Simulation summary

DFT (LDA) run on orthorhombic FeNi3B4 [#25] finished: mean atomic volume = 7.6 Å3/atom
MACE-MPA-0 (machine-learned potential) run on rhombohedral Sc3In3SnSe8 [#166] finished: mean atomic volume = 27.8 Å3/atom
PET-MAD-S 1.6 (machine-learned potential) run on trigonal Mg4Zn2Se5Te [#156] finished: mean atomic volume = 26.2 Å3/atom
optB88-vdW run on cubic Cs2CrBr6 [#225] finished: mean atomic volume = 31.4 Å3/atom
DFT-PBEsol run on CsRb3Pd2H8 [P-4], at 1 GPa finished: mean atomic volume = 19.9 Å3/atom
MACE-MPA-0 (machine-learned potential) run on trigonal Ti3Ru4Ir2Al3 [#164] finished: mean atomic volume = 14.3 Å3/atom
PET-OMat-S (machine-learned potential) run on orthorhombic ordered Ge0.5Si0.5O2 [#20] finished: mean atomic volume = 15.3 Å3/atom
PET-OMAD-S (machine-learned potential) run on rhombohedral Mg2Zn5S7 [#160] finished: mean atomic volume = 20.1 Å3/atom